Compound; Symmetry; Theory; Remark; Mixing enthalpy with respect to I4/mcm InGaSe₂ and I4/mcm InGaS₂ [meV/atom]
orthorhombic InGaSeS; Ima2; SCAN; doubtful: it includes the strain energy of another functional's geometry; 3.743